Calculated properties

r²SCAN+rVV10 in VASP run on Hf(MeCp)2Me(OMe) adsorbed on Si0.5Ge0.5(100)-(2×1), with one H on each dimer atom, 0.41 intact molecules per nm² (remark: not checked against measurements; one random arrangement of the alloy) finished: electronic adsorption energy ΔE_ads, exothermic negative = -0.67 eV
RPA@PBEsol//r²SCAN+rVV10 run on SiMe3Cl adsorbed on Si(100)-(2×1), with one OH and one H on each dimer, and every OH on the same side of the row, coverage 0.85 per nm², intact (remark: not checked against measurements) finished: electronic adsorption energy ΔE_ads, exothermic negative = -0.33 eV
PBEsol at r²SCAN's lattice run on low quartz (SiO2), substitutional C impurity at the Si site complexed with a substitutional S impurity at the O site, charge 0, C1 symmetry, local vibrational mode: the highest of 3, in a phonon gap (remark: its lab check passed, but had no case like this) finished: ν_harm = 992 cm^-1
DFT (r2SCAN) run on InN [P63mc, hexagonal], I2 stacking fault on (0001), ε⊥ = −3% (tension positive), energies as enthalpies at the resulting constant normal stress, period 50 Å (remark: not checked against measurements) finished: computed band gap reduction = 0.066 eV, VBM shift relative to the perfect crystal = 0.035 eV, ΔEc relative to the perfect crystal (positive = higher in energy) = -0.031 eV
transition-state theory on r²SCAN+rVV10 run on methylated silica glass (SiCOH) with equal numbers of methyl groups and Si atoms (simulation cell Si22C22O33H66), reaction Si-O + HBr → Si-Br + H-O of one molecule with one Si-O bond, representative scissile bond of 1.63 Å, attacked Si center bearing 3 O and 1 C, departing O 2-fold coordinated by Si with a bond angle of 130° (remark: not checked against measurements; the glass is a bond-switching model; rough, as the saddle's unstable mode wasn't resolved; no tunnelling or back reaction) finished: log10(A/s⁻¹) at 25 °C (ZPE term included in A) = 10.8, common logarithm of the rate constant in s⁻¹ at T = 400 °C, given a molecule neighboring the bond = 0.6, log10 of the reaction rate per bond in s⁻¹ at 400 °C, in equilibrium with the gas at 1 bar = -4.6, log10(A/s⁻¹) at 400 °C (ZPE term included in A) = 11.5, common logarithm of the rate constant in s⁻¹ at T = 900 °C, given a molecule neighboring the bond = 5.5, log10 of the reaction rate per bond in s⁻¹ at 900 °C, in equilibrium with the gas at 1 bar = -0.4
HSE06 (partly with r²SCAN force constants) + T-matrix and Boltzmann transport run on zinc-blende SiC, substitutional Au impurity at the Si site, charge state 0, 3 unpaired spins, defect concentration 1e20 cm⁻³ (remark: the same calculation in r2SCAN missed its lab check; leaves out scattering by the defect's spin or reorientation; from a small supercell, whose images affect the defect strongly) finished: average defect scattering rate of 2 THz phonons from mass contrast alone = 3.9 ns⁻¹, average defect scattering rate of 3 THz phonons from mass contrast alone = 54 ns⁻¹, average defect scattering rate of 4 THz phonons from mass contrast alone = 780 ns⁻¹, average defect scattering rate of 6 THz phonons from mass contrast alone = 130 ns⁻¹, average defect scattering rate of 8 THz phonons from mass contrast alone = 65 ns⁻¹, average defect scattering rate of 12 THz phonons from mass contrast alone = 64 ns⁻¹
HISS run on a-InGaZnO (In:Ga:Zn = 1:3:2) with one O atom replaced by N, O site, first coordination shell in the undefected structure: 3 Ga at 1.87, 1.87, 1.88 Å (remark: a learned potential made the glass; not checked against measurements, and a related check on crystals missed; one site in one model) finished: reaction energy ΔE for V_O (charge 0) + ½N2 → filled site (charge -1) with EF at the conduction band minimum (negative if favourable) = -1.75 eV, reaction energy ΔE for V_O (charge +2) + ½N2 → filled site (charge -1) with EF at the conduction band minimum (negative if favourable) = -3.50 eV
DFT-PBEsol run on Al atom adsorbed on Ca-terminated Al4Ca(001) (I4/mmm phase), most stable bulk-truncated termination (remark: the same calculation in r2SCAN missed its lab check on pure metals' adatoms; this ideal face wouldn't be stable in equilibrium) finished: migration energy Em = 0.36 eV, activation energy Q for diffusion, formation plus migration, at exact stoichiometry and 300 °C = 1.40 eV
r²SCAN+rVV10 run on a free-standing (111) film of 4 cation layers cut from cubic (Fm-3m) HfO2, bare, held to its symmetry (remark: not checked against measurements; keeps its phase only while its symmetry is held) finished: cation-plane spacing d(1–2), numbered from the outermost plane, mean of top and bottom = 2.864 Å, cation-plane spacing d(2–3), numbered from the outermost plane, mean of top and bottom = 2.932 Å
r²SCAN with semicore states run on amorphous InGaZnO4 generated with a cooling rate of 3 K/ps, Ga atom (bonded to 4 O at 1.80 to 1.89 Å), defect-free, melt-quenched sample 4 (remark: such values missed their lab check; a learned potential made the glass) finished: ⁷¹Ga QCC (C_Q) = -20.7 MHz
HSE06 on r²SCAN geometries run on amorphous ternary oxide containing indium and zinc in a mole ratio of 1 to 3, O atom (bonded to 3 In and 1 Zn at 2.04 to 2.26 Å), defect-free, melt-quenched sample 4 (remark: such values missed their lab check; a learned potential made the glass) finished: electric quadrupole coupling constant C_Q of the O-17 nucleus = 2.59 MHz
ωB97X-D3(BJ) run on gaseous TaMeCl4⁺, doublet, cation of: tetrachloro(methyl)tantalum finished: R_Ta–C = 2.762 Å, distance from the tantalum centre to a ligand chlorine atom = 2.212 Å, smallest C–Ta–Cl bond angle = 78 degrees, max. bond angle C-Ta-Cl = 180 degrees, Cl-Ta-Cl bond angle (min.) = 101 degrees, largest ∠Cl–Ta–Cl = 116 degrees
PBEsol + Landauer transport run on the (11-23)[1-100] symmetric tilt grain boundary in hcp Ti (remark: the same calculation in r2SCAN missed its lab check; may depend on the cell's size; its magnetic state is unsure) finished: area-specific resistance = 4.47 fΩ m², mean electron reflection probability = 74.8 %, Landauer G/A = 0.1672 ×10¹⁵ S/m²
dielectric-dependent range-separated hybrid r²SCAN run on O adsorbed on free-standing single-layer GaTe finished: q at EF = E_VBM + Eg/2 = 0.00 e, only thermodynamically stable charge state = 0.00 e
r²SCAN+rVV10//rev-vdW-DF2 run on bond cleavage in adsorbed MoO2Cl yielding MoO2* + Cl* on the Mo/Si termination of tetragonal MoSi2(110) (remark: this method puts whole depositions too far uphill) finished: ΔE of reaction with adsorbates at infinite separation = 0.03 eV
a mean-field microkinetic model on optB88-vdW//rev-vdW-DF2 (worse than guessing on published processes) run on CoSi2 deposition by thermal ALD with successive exposures of silicon-terminated CoSi2(111) to Co[MeC(NMe)2]2, Si2Cl6 and H2, doses: 10 Pa for 2 s then 100 Pa for 10 s then 100 Pa for 10 s, with 5 s purges, Me-amd: N,N'-dimethylacetamidinate (remark: this model missed its lab check; growth from the precursor alone may be false; the precursor already loosens a ligand as it lands; the model has no sink for the precursor's carbon, so any that stays limits growth; no growth of CoSi2, with solid C favoured; that may be false, as this functional puts deposition too far uphill; not yet steady) finished: net Co loading per cycle at T = 200 °C = 0.026 atoms/nm², net Si loading per cycle at T = 200 °C = 0.00 atoms/nm²